DFT results

GdIn17SiSe8S9 [R3m] by r2SCAN+rVV10 => average volume per atom 31.1 Å³/atom